First-principles data

compound  system  functional  remark  result
a-HfO2 with a surface OH coverage of 6.7 per nm²  inhibitor layer of benzenethiol (bound by PhSH + OH* → C6H5S* + H2O), simulation cell cross-section 1.19 nm²  HSE06-D3(BJ)//r2SCAN+rVV10  r2SCAN+rVV10 missed its lab check on layers' densities and losses; one patch of a glass that a learned potential made; the full layer is unfavourable at 200 °C and 100 Pa  reaction energy per added molecule (from 3.3 to 4.2 per nm²) 0.10 eV; reaction energy per added molecule (from 4.2 to 5 per nm²) 1.16 eV
dried amorphous SiO2, with strained, exposed Si and 1.4 free OH per nm²  inhibitor layer of aniline (bound by aniline → C6H6N* + H*, opening a bond of the surface), 1.45 nm² cell  rev-vdW-DF2//r2SCAN+rVV10  r2SCAN+rVV10 missed its lab check on layers' densities and losses; one more molecule would fit; one patch of a glass that a learned potential made; sensitive to the site; the slab has a lower form  reaction energy per added molecule (from 0.7 to 1.4 per nm²) -1.52 eV; reaction energy per added molecule (from 1.4 to 2.1 per nm²) -0.91 eV
a-Al2O3 with a surface OH coverage of 7.2 per nm²  inhibitor layer of tris(dimethylamino)(methyl)silane (bound by SiMe(NMe2)3 + H* → SiC5H15N2* + C2H7N), simulation cell cross-section 1.11 nm²  r2SCAN+rVV10  this method missed its lab check on layers' densities and losses; one patch of a glass that a learned potential made; the full layer is bonded otherwise than a lone molecule; the slab has a lower form  reaction energy per added molecule (from 0.9 to 1.8 per nm²) -1.38 eV; reaction energy per added molecule (from 1.8 to 2.7 per nm²) -0.38 eV
bare Mo(110) substrate  ordered monolayer of the thiol C10H5F17S (R-SH → RS* + ½ H2, R = 1H,1H,2H,2H-perfluorodecyl)  optB88-vdW on rev-vdW-DF2 geometries  not checked against measurements; a small difference, which magnifies errors  reaction energy per added molecule (on going from 2.38 to 2.86 per nm², negative if favourable) -3.7 eV; reaction energy per added molecule (on going from 2.86 to 3.58 per nm², negative if favourable) -3.1 eV
bare Ru(0001) substrate  ordered monolayer of the phosphonic acid C8H19O3P (R-PO(OH)2 → RPO3* + H2, R = octyl)  rev-vdW-DF2  not checked against measurements; a small difference, which magnifies errors  reaction energy per added molecule (on going from 3.17 to 3.97 per nm², negative if favourable) -3.2 eV; reaction energy per added molecule (on going from 3.97 to 4.54 per nm², negative if favourable) -2.4 eV
bare Cu(111) substrate  ordered monolayer of the phosphonic acid C11H23O3P (R-PO(OH)2 → RPO3H* + ½ H2, R = undec-10-enyl)  BEEF-vdW on rev-vdW-DF2 geometries  not checked against measurements; a small difference, which magnifies errors  reaction energy per added molecule (on going from 3.64 to 4.55 per nm², negative if favourable) -1.5 eV; reaction energy per added molecule (on going from 4.55 to 5.21 per nm², negative if favourable) -0.4 eV
clean TiN (100) facet  inhibitor layer of butanethiol (bound by BuSH → C4H9S* + ½ H2), simulation cell cross-section 1.78 nm²  RPBE//r2SCAN+rVV10  r2SCAN+rVV10 missed its lab check on layers' densities and losses  reaction energy per added molecule (from 0 to 0.6 per nm²) -0.22 eV; reaction energy per added molecule (from 0.6 to 1.1 per nm²) -0.30 eV; reaction energy per added molecule (from 1.1 to 1.7 per nm²) -0.09 eV; reaction energy per added molecule (from 1.7 to 2.2 per nm²) -0.28 eV; reaction energy per added molecule (from 2.2 to 3.4 per nm²) -0.22 eV; reaction energy per added molecule (from 3.4 to 3.9 per nm²) 0.28 eV
bare anatase TiO2(101)  ordered monolayer of the phosphonic acid C8H19O3P (R-PO(OH)2 → RPO3H* + H*, R = octyl, H* on a surface anion)  BEEF-vdW on rev-vdW-DF2 geometries  not checked against measurements; a small difference, which magnifies errors  reaction energy per added molecule (on going from 2.58 to 3.45 per nm², negative if favourable) -2.1 eV